* hexagonal La10Ga3Ge3 [P-62m]: DFT-r2SCAN net magnetic moment μ 0.04 μB/atom